Simulation summary

With PBEsol ΔSCF on HSE06 geometries, we obtain for an O atom (bonded to 2 Al at 1.75 to 1.91 Å and 1 Ga at 2.00 Å; 4.4 Å from the defect's centre; 2.5 Å into the amorphous Al2O3 from the interface) at an As vacancy (charge +1; 1.9 Å into the In0.5Ga0.5As from the interface) in a stack of Al2O3 on In0.5Ga0.5As(001) (cation-term.) (remark: atoms' shifts narrowly missed their lab check; one small model of the interface; the alloy is an ordered stand-in) a core-level O 1s binding-energy shift (relative to the mean line inside the amorphous Al2O3 without the defect) of -0.58 eV, an initial-state part of the O 1s shift (relative to the mean line inside the amorphous Al2O3 without the defect) of 0.23 eV and a final-state (screening) part of the O 1s shift (relative to the mean line inside the amorphous Al2O3 without the defect) of -0.81 eV.
With r2SCAN ΔSCF on r2SCAN+rVV10 geometries, we obtain for an O atom (in HMgO; bonded to H and Mg) of the adsorbed product of the step O-Mg(C5H5)* + H2O → O-Mg(OH)* + CpH (earlier: MgCp2 binds at O-H and loses Cp as CpH) on hydroxylated (111)-oriented MgO slab with 13.1 bridged OH groups per nm² (coverage 1.09 per nm²) (remark: not checked against measurements; the product may have lower forms) a core-level O 1s binding-energy shift (relative to O bonded to 2 H in gaseous H2O) of -6.29 eV, an initial-state part of the O 1s shift (relative to O bonded to 2 H in gaseous H2O) of -4.00 eV and a final-state (screening) part of the O 1s shift (relative to O bonded to 2 H in gaseous H2O) of -2.29 eV.
With PBEsol ΔSCF on r2SCAN+rVV10 geometries, we obtain for an O atom (bonded to C and Hf; one of 4 alike) of intact adsorbed Hf(OEt)4 on (0001) surface of β-Si3N4 with NH2 and NH coverages of 6.0 and 6.0 nm⁻² (coverage 0.67 per nm²) (remark: not checked against measurements) a core-level O 1s binding-energy shift (relative to O bonded to C and Hf in gaseous Hf(OEt)4) of -1.40 eV.
Calculations on the complex formed by an O interstitial and Zr replacing Si in quartz (silicon(IV) oxide) (P3221, #154) (charge 0, atom: O with 1 O at 1.52 Å and 1 Zr at 2.04 Å, part of the defect) with PBEsol ΔSCF on r2SCAN geometries (remark: such values missed their lab check; less sure, as charge may have moved towards the hole) yield a core-level O 1s binding-energy shift (relative to the perfect crystal) of 0.23 eV.
With r2SCAN ΔSCF on HSE06 geometries, we obtain for an O atom (bonded to 1 Si at 1.64 Å and 2 In at 2.07 to 2.15 Å; at the interface) in a stack of amorphous SiO2 on amorphous InGaZnO4 (remark: atoms' shifts narrowly missed their lab check; one small model of the interface) a core-level O 1s binding-energy shift (relative to the mean line inside the amorphous InGaZnO4) of 1.04 eV.
Calculations on an O atom (neighbours Ga at 1.87 Å (which has 4 O), Ga at 1.90 Å (4 O), In at 2.13 Å (5 O); 2.42 Å from the defect) at an O vacancy (charge +2; the missing O was bonded to 3 In and 1 Ga; nearest metals In at 2.2 Å, Ga at 2.4 Å, In at 2.4 Å, In at 2.6 Å and Ga at 3.4 Å) in a-InGaZnO4 with LAK ΔSCF on r2SCAN geometries (remark: not checked against measurements; a learned potential made the glass; without the cell's charged background, about 0.2 eV higher per unit of positive charge) yield a core-level O 1s binding-energy shift (relative to its element's mean in the defect-free film) of 1.18 eV.
With PBEsol ΔSCF on r2SCAN+rVV10 geometries, we obtain for an O atom (in OH; bonded to H, and to Si of the surface; accepting an H bond from O) of reacted H2O2 (split into OH (on Si) and OH (on Co and Si)) on pristine CoSi2(111) terminated by a complete Si–Co–Si triple layer (coverage 0.91 per nm²) (remark: not checked against measurements; other products may be lower) a core-level O 1s binding-energy shift (relative to O bonded to H and O in gaseous H2O2, after adding the adsorbate-free surface's work function) of -4.10 eV.
With r2SCAN ΔSCF, we obtain for an O atom (neighbours Ga at 1.87 Å (which has 4 O), In at 2.13 Å (6 O), In at 2.16 Å (5 O)) in amorphous phase of In-Ga-Zn-O with 4:2:3 cation stoichiometry (defect-free, quenched sample 6) (remark: not checked against measurements; a learned potential made the glass) a core-level O 1s binding-energy shift (relative to its element's mean in the defect-free film) of -0.01 eV.
Calculations on an O atom (bonded to 2 Si at 1.59 to 1.65 Å with an angle of 164°; 1.6 Å from the defect's centre; 0.4 Å into the amorphous SiO2 from the interface) at a Si dangling bond (backed by two Si and one O) (charge +1; 1.0 Å into the Si0.75Ge0.25 from the interface) in a stack of SiO2 on the (001) surface of Si0.75Ge0.25 constrained in plane to the silicon lattice with HSE06 ΔSCF (remark: atoms' shifts narrowly missed their lab check; one small model of the interface; the alloy is an ordered stand-in) yield a core-level O 1s binding-energy shift (relative to the same atom without the defect) of 0.89 eV.
Calculations on an O atom (bonded to 1 Ti at 1.90 Å and 2 Hf at 2.02 to 2.04 Å; 1.8 Å into the monoclinic HfO2(001) from the electrode's outer plane) in a stack of monoclinic HfO2(001) slab confined between the (001) faces of two Ti3AlC electrodes with LAK ΔSCF on r2SCAN geometries (remark: atoms' shifts narrowly missed their lab check; one small model of the interface; the stack's own moments are left out; the shift's zero is unsure by a few tenths of an eV) yield a core-level O 1s binding-energy shift (relative to the mean line 3 to 5.5 Å from the metal in the monoclinic HfO2(001)) of -0.79 eV.
Calculations on an O atom (of a hydroxyl; neighbours Zn at 2.07 Å (which has 5 O), In at 2.23 Å (6 O), In at 2.30 Å (6 O); H at 0.986 Å; 0.99 Å from the defect) at interstitial H (charge +1; as a hydroxyl; nearest metals In at 2.3 Å, Zn at 2.5 Å, In at 2.6 Å, Zn at 3.0 Å and In at 3.1 Å) in amorphous In-Ga-Zn oxide (In:Ga:Zn = 2:1:3) with HSE06 ΔSCF on r2SCAN geometries (remark: a learned potential made the glass; without the cell's charged background, about 0.2 eV higher per unit of positive charge) yield a core-level O 1s binding-energy shift (relative to its element's mean in the defect-free film) of 1.02 eV.
With RPBE ΔSCF on r2SCAN+rVV10 geometries, we obtain for an O atom (bonded to H and O) of intact adsorbed H2O2 on clean (110)-oriented NiAl surface (coverage 1.08 per nm²) (remark: not checked against measurements; at best metastable, as a reacted form is lower) a core-level O 1s binding-energy shift (relative to O bonded to H and O in gaseous H2O2, after adding the adsorbate-free surface's work function) of -4.67 eV.
With RPBE ΔSCF on r2SCAN+rVV10 geometries, we obtain for an O atom (bonded to 3 Ir of the surface) of reacted O3 (split into O2 (on Ir) and O (on Ir)) on bare (111)-oriented iridium surface (coverage 0.98 per nm²) (remark: not checked against measurements; other products may be lower) a core-level O 1s binding-energy shift (relative to O bonded to O in gaseous O3, after adding the adsorbate-free surface's work function) of -5.93 eV.
With r2SCAN ΔSCF on HSE06 geometries, we obtain for an O atom (bonded to 1 Al at 1.80 Å, 1 Ga at 1.87 Å and 1 In at 2.20 Å; 0.2 Å into the amorphous Al2O3 from the interface) in a stack of amorphous In3GaZn2O8 with an amorphous Al2O3 overlayer (remark: atoms' shifts narrowly missed their lab check; one small model of the interface; includes this model's interface dipole) a core-level O 1s binding-energy shift (relative to the mean line inside the amorphous In3GaZn2O8) of 0.81 eV.
With PBEsol ΔSCF on HSE06 geometries, we obtain for an O atom (bonded to 4 Al at 1.75 to 2.05 Å; 4.6 Å into the amorphous Al2O3 from the interface) in a stack of amorphous Al2O3 on bixbyite In2O3(001) (remark: atoms' shifts narrowly missed their lab check; one small model of the interface; includes this model's interface dipole) a core-level O 1s binding-energy shift (relative to the mean line inside the bixbyite In2O3) of 1.34 eV, an initial-state part of the O 1s shift (relative to the mean line inside the bixbyite In2O3) of -0.14 eV and a final-state (screening) part of the O 1s shift (relative to the mean line inside the bixbyite In2O3) of 1.48 eV.
With r2SCAN ΔSCF, we obtain for an O atom (neighbours Zn at 1.98 Å (which has 4 O), In at 2.10 Å (6 O), In at 2.15 Å (6 O), In at 2.28 Å (6 O)) in amorphous phase of In-Ga-Zn-O with 5:1:6 cation stoichiometry (defect-free, quenched sample 3) (remark: not checked against measurements; a learned potential made the glass) a core-level O 1s binding-energy shift (relative to its element's mean in the defect-free film) of -0.21 eV.
With PBEsol ΔSCF on HSE06 geometries, we obtain for an O atom (bonded to 2 Si at 1.63 to 1.64 Å with an angle of 129°; 6.0 Å into the amorphous SiO2 from the interface) in a stack of amorphous Hf0.5Zr0.5O2 on amorphous SiO2 (remark: atoms' shifts narrowly missed their lab check; one small model of the interface; includes this model's interface dipole) a core-level O 1s binding-energy shift (relative to the mean line inside the amorphous Hf0.5Zr0.5O2) of 1.74 eV, an initial-state part of the O 1s shift (relative to the mean line inside the amorphous Hf0.5Zr0.5O2) of 0.08 eV and a final-state (screening) part of the O 1s shift (relative to the mean line inside the amorphous Hf0.5Zr0.5O2) of 1.66 eV.
With PBEsol ΔSCF on r2SCAN+rVV10 geometries, we obtain for an O atom (bonded to H and C) of intact adsorbed CF3COOH on p(2×2) asymmetric-dimer reconstruction of clean Si(100) (coverage 0.85 per nm²) (remark: not checked against measurements; at best metastable, as a reacted form is lower) a core-level O 1s binding-energy shift (relative to O bonded to H and C in gaseous CF3COOH) of -3.32 eV.
Calculations on Ge replacing Hf in zircon-type hafnium(IV) silicate (charge 0, atom: O with 1 Si at 1.60 Å and 1 Hf at 2.02 Å, 2.7 Å from the defect) with PBEsol ΔSCF on r2SCAN geometries (remark: such values missed their lab check) yield a core-level O 1s binding-energy shift (relative to the perfect crystal) of -0.75 eV.
Calculations on an O atom (bonded to 2 Si at 1.62 to 1.73 Å with an angle of 126°; 2.3 Å from the defect's centre; 0.4 Å into the Si from the interface) at interstitial H (charge -1; 2.5 Å into the Si from the interface) in a stack of SiO2 on Si(001) (model 2) with PBEsol ΔSCF on HSE06 geometries (remark: atoms' shifts narrowly missed their lab check; one small model of the interface; includes this model's interface dipole) yield a core-level O 1s binding-energy shift (relative to the mean line inside the amorphous SiO2 without the defect) of -2.25 eV, an initial-state part of the O 1s shift (relative to the mean line inside the amorphous SiO2 without the defect) of -0.76 eV and a final-state (screening) part of the O 1s shift (relative to the mean line inside the amorphous SiO2 without the defect) of -1.49 eV.
Calculations on an O atom (neighbours Ga at 1.89 Å (which has 3 O), Zn at 2.02 Å (4 O), Zn at 2.04 Å (4 O), In at 2.26 Å (6 O); 2.75 Å from the defect) at interstitial H (charge -1; as H on metal; nearest metals Ga at 1.6 Å, Ga at 2.5 Å, Zn at 2.8 Å, Zn at 2.9 Å and Zn at 3.4 Å) in amorphous phase of In-Ga-Zn-O with 1:3:2 cation stoichiometry with LAK ΔSCF on r2SCAN geometries (remark: not checked against measurements; a learned potential made the glass; usually not the lowest form at this charge; includes a lasting rearrangement of the glass; without the cell's charged background, about 0.2 eV higher per unit of positive charge) yield a core-level O 1s binding-energy shift (relative to its element's mean in the defect-free film) of -0.04 eV.
With LAK ΔSCF on r2SCAN geometries, we obtain for an O atom (of a hydroxyl; neighbours Ga at 1.85 Å (which has 4 O), Ga at 1.88 Å (4 O); H at 1.028 Å; 1.03 Å from the defect) at interstitial H (charge +1; as a hydroxyl; nearest metals Ga at 2.4 Å, Ga at 2.5 Å, Ga at 2.5 Å, Zn at 2.6 Å and Zn at 2.7 Å) in a-GaZnO (Ga:Zn = 1:1) (remark: a learned potential made the glass; without the cell's charged background, about 0.2 eV higher per unit of positive charge) a core-level O 1s binding-energy shift (relative to its element's mean in the defect-free film) of 2.11 eV.
Calculations on Sn on Hf's site next to interstitial N in monoclinic HfO2 (P21/c) (charge -3, on the O site with 3 Hf at 2.04 to 2.14 Å, atom: O with 2 Hf at 2.03 Å, 1 Sn at 2.04 Å, 1 O at 2.41 Å and 1 N at 2.45 Å, 2.0 Å from the defect) with PBEsol ΔSCF on r2SCAN geometries (remark: such values missed their lab check) yield a core-level O 1s binding-energy shift (relative to the same site in the perfect crystal) of -0.76 eV and a core-level O 1s binding-energy shift (relative to the mean over O's sites in the perfect crystal) of -0.99 eV.
Calculations on a Ni interstitial defect in α-aluminum(III) oxide (charge 0, atom: O with 1 Ni at 1.84 Å and 3 Al at 1.84 to 1.91 Å, 1.8 Å from the defect) with PBEsol ΔSCF on r2SCAN geometries (remark: such values missed their lab check) yield a core-level O 1s binding-energy shift (relative to the perfect crystal) of -0.30 eV.